[DFT (LDA)] YTaFe4 (P-6m2), magnetic ordering: ferromagnetic: magnetic moment = 0.95 μ_B/atom
[PBE+D3(BJ)] ordered TaWS2.5Se1.5 (Cm), under biaxial strain of +1.5% in the (100) plane: mean atomic volume = 19.5 A^3/atom
[DFT (PBE)] YGaSc2Al2N6 (C2): calculated band gap = 1.24 eV
[DFT (r2SCAN)] Na2HgI4 (I-4): ΔHf = -1.08 eV/atom
[MACE-MPA-0 (machine-learned potential)] Ta3W3C5 (Cm): mean atomic volume = 11.6 A^3/atom
[hybrid DFT (HSE06)] HgGeS2, atomically thin sheet: calculated band gap = 0.71 eV
[PET-OMAD-S (machine-learned potential)] TiSiC2 (P3m1): ΔHf = -0.13 eV/atom
[RPBE] BiSn (Fm-3m), -1% uniaxial strain along [110]: mean atomic volume = 33.2 A^3/atom
[PET-OMAD-S (machine-learned potential)] Ge11Si (Cm), under biaxial strain of -0.5% in the (010) plane: mean atomic volume = 22.4 A^3/atom
[hybrid DFT (HSE06)] MoSTe, atomically thin sheet: calculated band gap = 1.52 eV
[rSCAN] tin(II) oxide, atomically thin sheet, εyy = +4%, other strain components zero, y in-plane and ⊥ shortest lattice vector (remark: doubtful: it relaxed to a cell whose proportions differ from the given one's by over 8%): valence band maximum below the vacuum level = 5.75 eV
[DFT (r2SCAN)] GePbCSn (Pmm2): density of electronic states g(E) within roughly 0.2 eV on either side of the Fermi level = 0.299 states/eV per atom, ⟨vF⟩ = 6.867 10⁵ m/s